{"formula": "CdSTe2Zn2", "sg": "I-4m2, No. 119", "xc": "GGA-PBEsol", "remark": "doubtful", "one-third of the trace of the high-frequency dielectric tensor": 8.456, "static refractive index n(0) averaged over directions": 2.908}
{"formula": "BaCa2Na3P2Sb", "sg": "Amm2, No. 38", "xc": "r²SCAN", "remark": "doubtful", "one-third of the trace of the high-frequency dielectric tensor": 7.661, "static refractive index n(0) averaged over directions": 2.768}
{"formula": "ordered Mg0.2Zn0.8Se0.2Te0.8", "sg": "R3m, No. 160", "case": "at 1 GPa", "xc": "GGA-PBEsol", "remark": "doubtful", "one-third of the trace of the high-frequency dielectric tensor": 8.116, "static refractive index n(0) averaged over directions": 2.849}
{"formula": "AuInTe2", "sg": "P1, No. 1", "case": "+0.8% biaxial strain in the (001) plane", "xc": "r²SCAN", "remark": "doubtful", "one-third of the trace of the high-frequency dielectric tensor": 9.754, "static refractive index n(0) averaged over directions": 3.123, "expt.": "AuInTe2 (amorphous): refractive index 3.8 (film, at 650 nm)"}